Simulation summary

r2SCAN meta-GGA gives N substituting for O (site 1 of 3) in KGaCr2O8 (C2/m) (1 in 24) an a-axis length of 8.610 Å, a unit-cell parameter b of 5.446 Å, a unit-cell parameter c of 7.670 Å, an average distance from the dopant atom to the nearest neighboring atom of 1.673 Å and a per-atom volume change ΔV/V0 of 1.007 %.
r2SCAN meta-GGA gives a Bi atom occupying a Te lattice site (Bi_Te) (site 3 of 5) in Ge7S2Te5 (Cm) (1 of 15 replaced) an a-axis length of 7.984 Å, a unit-cell parameter b of 4.045 Å, a unit-cell parameter c of 23.30 Å, a ⟨d⟩ from the doped site to its 6 NNs of 3.020 Å and a per-atom volume change ΔV/V0 of 1.328 %.
r2SCAN meta-GGA gives a Ca atom occupying an Y lattice site (Ca_Y) in Y-Ir-Ni compound Y2IrNi (Fm-3m) (1 of 16 replaced) an a-axis length of 6.790 Å, a ⟨d⟩ from the doped site to its 8 NNs of 3.011 Å and a per-atom volume change ΔV/V0 of -0.069 %.
DFT (PBEsol) gives the Fe-Pt-Pd compound Fe5Pt4Pd (C2/m) an a-axis length of 13.60 Å, a unit-cell parameter b of 3.798 Å and a unit-cell parameter c of 5.307 Å.
DFT (PBEsol) gives Sb substituting for Al in MoSi2-type Au2Al (I4/mmm) (1 in 9) an a-axis length of 3.409 Å, a unit-cell parameter c of 8.579 Å, a ⟨d⟩ from the doped site to its 14 NNs of 3.034 Å and a per-atom volume change ΔV/V0 of 3.009 %.
r2SCAN meta-GGA predicts that Ga3AlP2As2 (P-4m2) has an a-axis length of 3.939 Å and a unit-cell parameter c of 11.10 Å.
r2SCAN meta-GGA gives a Si atom occupying a N lattice site (Si_N) (site 3 of 4) in scandium gallium nitride (Sc5GaN6) (P4/mmm) (16.7% Si-doped) an a-axis length of 3.152 Å, a unit-cell parameter c of 15.86 Å, a ⟨d⟩ from the doped site to its 6 NNs of 2.831 Å and a per-atom volume change ΔV/V0 of 17.36 %.
r2SCAN meta-GGA gives In8PAs7 (Amm2) an a-axis length of 4.304 Å, a unit-cell parameter b of 17.21 Å and a unit-cell parameter c of 12.15 Å.
DFT (PBEsol) predicts that the Fe-Co-Ni compound Fe3Co3Ni4 (P3m1) has an a-axis length of 2.460 Å and a unit-cell parameter c of 20.21 Å.
r2SCAN meta-GGA predicts that a Ga atom occupying a Cd lattice site (Ga_Cd) in chalcopyrite cadmium silicon diarsenide (10% Ga-doped) has an a-axis length of 5.901 Å, a unit-cell parameter c of 10.99 Å, a ⟨d⟩ from the doped site to its 4 NNs of 2.541 Å and a per-atom volume change ΔV/V0 of -0.135 %.
r2SCAN meta-GGA gives a W atom occupying an Al lattice site (W_Al) in AgAlO2 (silver aluminium oxide) (P63/mmc) (1 of 8 replaced) an a-axis length of 2.914 Å, a unit-cell parameter c of 12.44 Å, a ⟨d⟩ from the doped site to its 6 NNs of 2.038 Å and a per-atom volume change ΔV/V0 of 3.869 %.
r2SCAN meta-GGA gives Cs4Ag2PBi (Amm2) an a-axis length of 6.813 Å, a unit-cell parameter b of 11.47 Å and a unit-cell parameter c of 8.174 Å.
HSE06 hybrid DFT predicts that a Lu atom occupying a Mo lattice site (Lu_Mo) in powellite (calcium molybdenum oxide) (12.5% Lu-doped) has an a-axis length of 5.292 Å, a unit-cell parameter c of 11.46 Å, a ⟨d⟩ from the doped site to its 4 NNs of 2.096 Å and a per-atom volume change ΔV/V0 of 1.936 %.
r2SCAN meta-GGA gives an As atom occupying a Ge lattice site (As_Ge) in ilmenite-type zinc metagermanate (R-3) (1 of 8 replaced) an a-axis length of 4.992 Å, a unit-cell parameter c of 13.88 Å, a ⟨d⟩ from the doped site to its 6 NNs of 1.968 Å and a per-atom volume change ΔV/V0 of 1.283 %.
r2SCAN meta-GGA predicts that the Os-Ga compound OsGa2 (Fddd) has an a-axis length of 4.718 Å, a unit-cell parameter b of 8.257 Å and a unit-cell parameter c of 8.705 Å.
r2SCAN meta-GGA gives hafnium titanium germanide (HfTi9Ge6) (P312) an a-axis length of 7.593 Å and a unit-cell parameter c of 5.265 Å.
DFT (PBEsol) gives the Sr-La compound SrLa4 (I4/mmm) an a-axis length of 3.681 Å and a unit-cell parameter c of 27.04 Å.
r2SCAN meta-GGA predicts that Zn substituting for Si in YCuSi (P63/mmc) (1 in 8) has an a-axis length of 4.119 Å, a unit-cell parameter c of 7.626 Å, a ⟨d⟩ from the doped site to its 3 NNs of 2.435 Å and a per-atom volume change ΔV/V0 of 0.309 %.
r2SCAN meta-GGA predicts that Pt substituting for Ta in double perovskite Sr2AlTaO6 (Fm-3m) (1 in 4) has an a-axis length of 7.781 Å, a ⟨d⟩ from the doped site to its 6 NNs of 1.979 Å and a per-atom volume change ΔV/V0 of -0.487 %.
r2SCAN meta-GGA gives Te substituting for P (site 4 of 6) in Ga7P6As (Cm) (1 in 12) an a-axis length of 12.92 Å, a unit-cell parameter b of 3.935 Å, a unit-cell parameter c of 11.73 Å, a ⟨d⟩ from the doped site to its 4 NNs of 2.673 Å and a per-atom volume change ΔV/V0 of 2.986 %.
r2SCAN meta-GGA gives a Co atom occupying an Al lattice site (Co_Al) in Sc6Al2CN (I4/mmm) (1 of 6 replaced) an a-axis length of 6.292 Å, a unit-cell parameter c of 8.902 Å, a ⟨d⟩ from the doped site to its 12 NNs of 3.110 Å and a per-atom volume change ΔV/V0 of -0.124 %.
DFT (PBEsol) gives UPd2S4 (C2/c) an a-axis length of 9.366 Å, a unit-cell parameter b of 11.74 Å and a unit-cell parameter c of 6.619 Å.
rVV10 gives Pd substituting for Pb in beta-PbO (Pbcm) (1 in 16) an a-axis length of 5.877 Å, a unit-cell parameter b of 5.728 Å, a unit-cell parameter c of 4.777 Å, a ⟨d⟩ from the doped site to its 4 NNs of 2.090 Å and a per-atom volume change ΔV/V0 of 0.643 %.
r2SCAN meta-GGA gives an Ir atom occupying a Zn lattice site (Ir_Zn) in ilmenite-type zinc metatitanate (R-3) (1 of 14 replaced) an a-axis length of 5.079 Å, a unit-cell parameter c of 13.87 Å, a ⟨d⟩ from the doped site to its 6 NNs of 2.064 Å and a per-atom volume change ΔV/V0 of 0.273 %.